Simulation summary

Crystal; Space group; Case; Theory; HSE06 starting-point band gap for G0W0 [eV]
fluorite-type manganese(II) fluoride; -; start: HSE06; DFT (HSE06); 5.24
rhombohedral Mn3O8Pd; R-3m, #166; -; DFT (HSE06); 3.03
tetragonal manganese(II,III) oxide (Mn3O4); I4_1/amd, #141; -; DFT (HSE06); 2.76
tetragonal AgF3Mn; I4/mcm, #140; start: HSE06; DFT (HSE06); 2.43
rhombohedral CrF6Zn; R-3, #148; start: HSE06; DFT (HSE06); 3.11
rhombohedral iron(III) fluoride; R-3c, #167; start: HSE06; DFT (HSE06); 5.44
manganese aluminate spinel; Fd-3m, #227; start: HSE06; DFT (HSE06); 4.58
tetragonal CrO2Sr; P4/mmm, #123; start: HSE06; DFT (HSE06); 1.91
spinel manganese ferrite; Fd-3m, #227; start: HSE06; DFT (HSE06); 1.59
LiVO2; C2/m; -; DFT (HSE06); 2.44
triclinic Ag3Co2F7; P1, #1; start: HSE06; DFT (HSE06); 2.49
rhombohedral CrO3V; R3c, #161; start: HSE06; DFT (HSE06); 3.06